formula & space group & system & functional & remark & result \\
\hline
Ba3InSe4Br & I4/mcm & Mg on In's site & r2SCAN+rVV10 with HSE06 band edges & - & charge-state transition level (+/0) referenced to the VBM 0.57 eV; charge-state transition level (+/0) under the CBM 2.58 eV; charge-state transition level (0/−) referenced to the VBM 0.67 eV; charge-state transition level (0/−) under the CBM 2.48 eV \\
MnCo0.75Ni0.25Si & Pnma & random alloy & DFT (r2SCAN) & - & mean nearest-neighbour Co–Si distance 2.25 Å; mean nearest-neighbour Ni–Si distance 2.27 Å \\
ordered SrSe$_{0.75}$S$_{0.25}$ & R$\bar{3}$m & V$_{S}$ center & r2SCAN+rVV10 with HSE06 band edges & further charges may be stable & number of unpaired electrons (q = +2) 0.00; number of unpaired electrons (q = +1) 1; number of unpaired electrons (q = 0) 0.00 \\
SrZrN2 & R-3m & (10-14) surface, ending in N over SrZr & DFT (r2SCAN) & - & specific surface energy 0.8 J m⁻² \\